With vdW-DF3-opt2, we obtain for SnGeTe2 [Pm, no. 6] a volume of 33 Å³/atom.
With optB88-vdW, we obtain for Ca2CdO3 [P-3m1] a volume of 14 Å³/atom.